Computed values

[r2SCAN+rVV10 with HSE06 band edges] Ag(111) contact on BaAu2P4(111) (remark: this method failed a lab check: a barrier's change between two metals on one substrate): electron barrier = 0.448 eV, hole barrier = 0.318 eV
[r2SCAN with HSE06 band edges] HfN/BeTe(110) contact (remark: this method failed a lab check: a barrier's change between two contacts on one III–V crystal; this method failed a lab check: a barrier's change between two nitrides or other such compounds on Si or Ge): electron barrier = 1.64 eV, hole barrier = 0.764 eV